DFT results

Crystal, Case, Method, Remark, "Ionisation energy (from the bulk band edge, face with the higher vacuum level) [eV]", "Ionisation energy (from the bulk band edge, face with the lower vacuum level) [eV]"
a free-standing (101) film of 5 cation layers cut from tetragonal (P42/nmc) Hf0.5Zr0.5O2, "indexed on a 3.6 × 3.6 × 5.2 Å cell, Hf and Zr in alternate planes, 1×2 cell, bare", r2SCAN+rVV10, the same calculation in HSE06 missed its lab check; the k-mesh can miss a band edge, 7.60, 7.57
T-phase (P42/nmc) HfO2 (110) film with 6 layers of metal ions and vacuum on both sides, "1 O removed from each face of the 26 Å² slab cell with 2 F added for each one, indexed using cell edges of 3.6, 3.6 and 5.2 Å", HSE06 on r2SCAN+rVV10 geometries, this method missed its lab check; it may have no barrier to the lower form; only metastable; the k-mesh can miss a band edge, 9.50, 9.36